Simulation summary

We ran DFT-r2SCAN on FeAlHfB glass (atomic ratio Fe:Al:Hf:B = 69:8:5:18) (remark: a learned potential made the glass) and found that its harmonic heat capacity (500 K) is 0.456 J/(g K) and its harmonic heat capacity (600 K) is 0.464 J/(g K). When amorphous Bi50Ta50 oxide is calculated with r²SCAN+rVV10 (remark: a learned potential made the glass; this method failed its lab check; its conductivities tend to be low), the Allen-Feldman thermal conductivity (600 K) is 0.662 W/(m K). We ran DFT-r2SCAN on amorphous Al42Si33Sr25 oxide (remark: a learned potential made the glass) and found that its static dielectric constant is 8.154. When GeSbTeS glass (atomic ratio Ge:Sb:Te:S = 38:30:6:26) is calculated with r²SCAN+rVV10 (remark: a learned potential made the glass), the density is 4.936 g/cm³, the Young's modulus is 37.390 GPa, the mean coordination is 3.107, the mean bond length is 2.574 Å and the formation energy is -0.009 eV/atom.